Calculated properties

- SrCaNi2O4 in I4/mmm: PET-OMat-S (machine-learned potential) (remark: without LO-TO splitting) maximum zone-center phonon frequency (no LO-TO splitting) 589 1/cm
- Cd2AuGaSe4 in I-42m: PET-MAD-S 1.6 (machine-learned potential) (remark: without LO-TO splitting) maximum zone-center phonon frequency (no LO-TO splitting) 231 1/cm
- LuSeCl in Pmmn: rev-vdW-DF2 (remark: without LO-TO splitting) maximum zone-center phonon frequency (no LO-TO splitting) 245 1/cm
- barium gallium oxide Ba7Ga3O2 in Cmmm: SevenNet-l3i5 (machine-learned potential) (remark: without LO-TO splitting) maximum zone-center phonon frequency (no LO-TO splitting) 170 1/cm
- lead aluminum bismuth oxide Pb2AlBiO6 in Fm-3m: MACE-MPA-0 (machine-learned potential) (remark: without LO-TO splitting) maximum zone-center phonon frequency (no LO-TO splitting) 676 1/cm
- niobium molybdenum nitride NbMoN2 in Pmma: MACE-MPA-0 (machine-learned potential) (remark: without LO-TO splitting) maximum zone-center phonon frequency (no LO-TO splitting) 572 1/cm
- Nb3Ge2 in P4/mbm: PET-OMat-S (machine-learned potential) (remark: without LO-TO splitting) maximum zone-center phonon frequency (no LO-TO splitting) 276 1/cm
- Ta-Nb-W-Mo compound TaNb2W4Mo in R-3m: PBEsol (remark: without LO-TO splitting) maximum zone-center phonon frequency (no LO-TO splitting) 249 1/cm
- potassium sodium copper carbide KNaCu2C4 in P4/mmm: SevenNet-0 (machine-learned potential) (remark: without LO-TO splitting) maximum zone-center phonon frequency (no LO-TO splitting) 1936 1/cm
- C34H20F4O2 in P-1, at 4.5 GPa: rVV10 (remark: without LO-TO splitting) maximum zone-center phonon frequency (no LO-TO splitting) 3188 1/cm
- Fe-Co-Ni compound Fe4CoNi2 in Fmm2: PBEsol (remark: without LO-TO splitting) maximum zone-center phonon frequency (no LO-TO splitting) 322 1/cm
- hafnium tin platinum sulfide HfSnPt2S8 in C2/m: PET-OMat-S (machine-learned potential) (remark: without LO-TO splitting) maximum zone-center phonon frequency (no LO-TO splitting) 333 1/cm